DFT results

Within PET-OMAD-S (machine-learned potential), ordered Mg0.25Cd0.25Zn0.5Te (I-42m, #121) is found to have an elastic constant C44 of 22.62 GPa, a Poisson's ratio (Hill average) of 0.320, a longitudinal speed of sound in a polycrystal of 3.517 km/s, a transverse speed of sound in a polycrystal of 1.811 km/s and an elastic Debye temperature of 192.7 K. Within M06-SX, Ga3PSb2 (I-4m2, #119) (at 0.5 gigapascals) is found to have a calculated smallest direct gap of 0.968 eV. Within PBEsol+D3(BJ), ordered Mg0.25Hg0.75Te (P-4m2, #115) (remark: without LO-TO splitting) is found to have a top optical phonon of 268 cm-1. Within r²SCAN, Ga2FeSi (P63/mmc, #194) (-2.4% isotropic strain within the (0001) plane) (remark: without LO-TO splitting) is found to have a top optical phonon of 434 cm-1. HgCu2SiS4 (I-42m, #121) was studied in PBEsol, where its hole mass (harmonic mean over directions) equals 0.332 m_e, its shear modulus (Hill average) equals 30.22 GPa, its Young's modulus (Hill average) equals 81.02 GPa, its elastic constant C11 equals 112.1 GPa and its elastic constant C12 equals 74.74 GPa. TiRh2 (Cmmm) was studied in GAM, where its density of states within about 0.2 eV of the Fermi level equals 0.761 states/eV per atom. ilmenite-type ZnSiO3 (at 5 gigapascals) was studied in r2SCAN+D3(BJ) (remark: without LO-TO splitting), where its top optical phonon equals 820 cm-1. Ti6CN5 (P-31m) was studied in PBEsol, where its density of states within about 0.4 eV of the Fermi level equals 0.346 states/eV per atom, its shear modulus (Hill average) equals 159.8 GPa, its Young's modulus (Hill average) equals 404.6 GPa, its elastic constant C11 equals 567.4 GPa, its elastic constant C12 equals 165.1 GPa and its elastic constant C13 equals 119.3 GPa. Be3HgS3Se (R3m, #160) (-2% uniaxial deformation along [11-20]) was studied in PBEsol (remark: doubtful), where its mean electronic relative permittivity equals 6.666 and its long-wavelength refractive index (mean over directions) equals 2.582. Within r2SCAN+D3(BJ), AuCa2P (Fm-3m, #225) is found to have a mean electron mass of 0.16 m_e. Li (Im-3m) was studied in HSE06, where its density of states within about 0.4 eV of the Fermi level equals 0.410 states/eV per atom. Be2PN3 (Cmc21) was studied in r²SCAN, where its transverse speed of sound in a polycrystal equals 7.760 km/s and its elastic Debye temperature equals 1282 K.